Simulation summary

1. V2RhCoGe2(100) surface (space group Pmn21), 3.7 Å film: DFT (PBEsol) surface energy 2.1 J/m2
2. Cd2ZnSeTe2(010) surface (space group Imm2), 4.3 Å film: DFT-LDA ionization potential 5.3 eV
3. FeCoNi (space group P3m1): DFT (PBEsol) formation energy 0.0 eV/atom
4. Ag3Ge(11-20) surface (space group P-6m2), 7.2 Å film: DFT (PBE) (remark: doubtful) density of states within about 0.2 eV of the Fermi level 0.346 states/eV per atom